DFT results

PBEsol on HSE06 geometries predicts that the Y–H complex (Y_Hf–H_i) in polar orthorhombic hafnia (space group Pca21) (charge +1, spin 1/2, about C1 symmetry, nucleus: Hf with 7 O at 2.03 to 2.31 Å, 4.53 Å from the atom with the most spin) (remark: the electron may be partly the host's own; the isotropic part lacks core polarization) has an isotropic component of the ¹⁷⁷Hf hyperfine tensor of 0.53 MHz and a ¹⁷⁷Hf anisotropic hyperfine parameter b (A∥ = a + 2b) of 2.29 MHz.
PBEsol on HSE06 geometries gives the La–H complex (La_Hf–H_i) in tetragonal hafnium silicate (space group I41/amd) (charge -1, spin 1/2, about C1 symmetry, nucleus: Hf with 8 O at 2.10 to 2.40 Å, 4.07 Å from the atom with the most spin) (remark: this charge is never the stable one; the isotropic part lacks core polarization) an isotropic component of the ¹⁷⁷Hf hyperfine tensor of 22.6 MHz and a ¹⁷⁷Hf anisotropic hyperfine parameter b (A∥ = a + 2b) of 1.86 MHz.
DD-PBE0 on HSE06 geometries gives the Ge–Hf complex (Ge_Si–Hf_Si) in alpha-quartz silica (space group P3221) (charge -1, spin 1/2, about C1 symmetry, nucleus: Hf with 5 O at 1.92 to 2.55 Å, part of the defect, 3.14 Å from the atom with the most spin) (remark: a lower, rearranged state exists; the isotropic part lacks core polarization) an isotropic component of the ¹⁷⁷Hf hyperfine tensor of 2.37 MHz and a ¹⁷⁷Hf anisotropic hyperfine parameter b (A∥ = a + 2b) of 0.22 MHz.
DD-PBE0 on HSE06 geometries predicts that Hf on the Al site in 2H-aluminum nitride (charge -1, spin 1, about Cs symmetry, nucleus: Hf with 5 N at 2.06 to 2.80 Å, part of the defect and with the most spin) (remark: hardly checked against measurements for such a metal; the ground state is unsure; the orbital term is left out, and may be large; the isotropic part lacks core polarization) has an isotropic component of the ¹⁷⁷Hf hyperfine tensor of 83.0 MHz and a ¹⁷⁷Hf anisotropic hyperfine parameter b (A∥ = a + 2b) of 13.2 MHz.
PBEsol on HSE06 geometries predicts that the C–Y complex (C_O–Y_Zr) in HZO (space group Pc) (polar orthorhombic phase, Hf and Zr in alternate (001) planes, charge +2, spin 1/2, on the O site with 2 Hf and 2 Zr at a mean 2.19 Å, about C1 symmetry, nucleus: Hf with 6 O at 2.02 to 2.30 Å and 1 C at 2.26 Å, 2.26 Å from the atom with the most spin) (remark: the isotropic part lacks core polarization) has an isotropic component of the ¹⁷⁷Hf hyperfine tensor of 36.9 MHz and a ¹⁷⁷Hf anisotropic hyperfine parameter b (A∥ = a + 2b) of 10.4 MHz.
DD-PBE0 on HSE06 geometries predicts that Hf on Al's site next to Si on Al's site in θ-Al2O3 (space group C2/m) (charge -1, spin 1/2, on the Al site with 4 O at a mean 1.77 Å and the Al site with 6 O at a mean 1.93 Å, about Cs symmetry, nucleus: Hf with 6 O at 2.03 to 2.35 Å, part of the defect and with the most spin) (remark: hardly checked against measurements for such a metal; the orbital term is left out, and may be large; the isotropic part lacks core polarization) has an isotropic component of the ¹⁷⁷Hf hyperfine tensor of 54.4 MHz and a ¹⁷⁷Hf anisotropic hyperfine parameter b (A∥ = a + 2b) of 11.8 MHz.